* MnCoPtSn [P4_2/mmc]: DFT-r2SCAN calculated band gap 0.00 eV
* IrPt2Al2 [I4/mmm]: DFT-r2SCAN bulk modulus K 226 GPa
* Tl2Se [P63/mmc], (0001) surface: r2SCAN+rVV10 γ_surf 0.18 J m⁻²
* downeyite (SeO2): DD-RSH-CAM with spin-orbit coupling calculated band gap 6.66 eV
* FeCo7Cu2Te2 [P-3m1]: DFT-r2SCAN (remark: the magnetic order is undecided) magnetic moment 1.43 Bohr magnetons per atom
* Gd7Ti5O20 [Pm]: DFT-HSE06 calculated band gap 2.42 eV
* BeCo23O24 [Cm]: r2SCAN+U volume per atom 9.6 A^3/atom
* SrZr3N4 [R-3m]: DFT-r2SCAN bulk modulus K 205 GPa